DFT results

HfPt3Te8 (C2/m, monoclinic) / DFT (LDA) (remark: doubtful: it includes the strain energy of another functional's geometry) / formation enthalpy: -0.40 eV per atom
CoNbSi2 (P4/mmm, tetragonal) / DFT-PBE / formation enthalpy: -0.28 eV per atom
AlO3Sc (R3c, rhombohedral) / DFT (r2SCAN) (remark: doubtful: it includes the strain energy of another functional's geometry) / formation enthalpy: -3.57 eV per atom
FeSi (Fm-3m) / DFT-PBE (remark: not the ground state) / formation enthalpy: 0.27 eV per atom; vs experiment: FeSi (P213): formation enthalpy = -19.2 kcal/mol (298 K, listed as formation energy)
O6SnSrY2 (R32, rhombohedral) / DFT-PBE / formation enthalpy: -2.66 eV per atom
rhombohedral BiFeO3 (R3c, rhombohedral) / rSCAN (remark: doubtful: it includes the strain energy of another functional's geometry) / formation enthalpy: -1.53 eV per atom
CaFeNbO6Pb (F-43m, cubic) / DFT (r2SCAN) (remark: doubtful: it includes the strain energy of another functional's geometry) / formation enthalpy: -2.21 eV per atom
Cu3Ni (Pm-3m, cubic) / DFT-PBE (remark: doubtful: it includes the strain energy of another functional's geometry) / formation enthalpy: 0.03 eV per atom